Task: estimate the transition-state theory on rev-vdW-DF2//r2SCAN+rVV10 result for the reaction [C6H6N]* + Mo(PhEt)2 → [C6H6N]Mo(PhEt)* + PhEt (Mo(PhEt)2 = bis(ethylbenzene)molybdenum) at a full inhibitor layer of aniline (bound by aniline → C6H6N* + ½ H2; 4.5 per nm²), less one molecule per cell, on clean (100) surface of TiN (1.78 nm² cell, gas at 10 Pa) (remark: not checked against measurements; a structure isn't fully relaxed; no saddle was found; the products lie above the transition state; with estimated vibrations).
Answer: log10(r$_{net}$ / s⁻¹) per site at 150 °C, competing reactions neglected -13.8, log10(r$_{net}$ / s⁻¹) per site at 250 °C, competing reactions neglected -10.9 and log10(r$_{net}$ / s⁻¹) per site at 350 °C, competing reactions neglected -9.0

Q: What does r2SCAN+rVV10 give for a free-standing (001) slab of tetragonal (P42/nmc) ZrO$_2$ with 6 cation layers (indexed on a 3.6 × 3.6 × 5.2 Å cell, bare) (remark: not checked against measurements; the k-mesh can miss a band edge)?
A: The electron affinity (EA) based on the bulk conduction band edge, averaged over the top and bottom surfaces is 3.54 eV.

Q: What does PBE0-D3(BJ)//ωB97M-V give for the gas-phase reaction InCl2(NHEt) → InCl2(NH2) + C2H4 (remark: not checked against measurements)?
A: The one-step enthalpic barrier at 298 K is 253.7 kJ/mol.

Task: estimate the ωB97X-D3(BJ) result for gaseous SiMe(NEt2)⁺ (doublet, cation of: (diethylamido)(methyl)silicon).
Answer: ZPVE 4.838 eV

Q: What does rev-vdW-DF2//r2SCAN+rVV10 give for MoO2Cl2 adsorbed on a full inhibitor layer of pinacolborane (bound by HBpin + H* → BC6H12O2* + H2; 1.7 per nm²) on a-Si$_3$N$_4$ with 4.3 NH$_2$/nm² and 4.3 NH/nm² (1.16 nm² cell) (remark: not checked against measurements; one patch of a glass that a learned potential made; the slab has a lower form)?
A: The ΔE$_{ads}$ for the molecularly adsorbed state (negative = stable) is -0.62 eV.

Q: What does ωB97M-V//ωB97X-D3(BJ) give for the gas-phase dissociation TiCp(OH)3 → TiCp(OH)2 + OH (remark: not checked against measurements)?
A: The ΔE$_{diss}$(0 K) is 3.83 eV.

Q: What does LAK on r2SCAN geometries give for an O atom (bonded to 1 In, 1 Ga and 2 Zn; 3.07 Å from the defect) at an O vacancy holding two H (charge +2; as one H on metal and a hydroxyl; the missing O was bonded to 1 In, 1 Ga and 2 Zn; nearest metals Ga at 1.9 Å, Zn at 2.1 Å, Zn at 2.5 Å, In at 2.6 Å and Ga at 3.5 Å) in amorphous InGaZnO$_4$ cooled from the melt at 3 K/ps (remark: such values missed their lab check; a learned potential made the glass; includes a lasting rearrangement of the glass)?
A: The ¹⁷O quadrupolar coupling constant C_Q is 2.32 MHz.

Task: estimate the r2SCAN ΔSCF on HSE06 geometries result for an O atom (bonded to 4 Hf at 2.03 to 2.42 Å; 4.8 Å into the amorphous HfO2 from the interface) in a stack of amorphous In$_3$GaZn$_2$O$_8$ capped with amorphous HfO$_2$ (remark: atoms' shifts narrowly missed their lab check; one small model of the interface; includes this model's interface dipole).
Answer: core-level shift (CLS) of O 1s from its mean binding energy at interior sites of the amorphous In$_3$GaZn$_2$O$_8$ 0.08 eV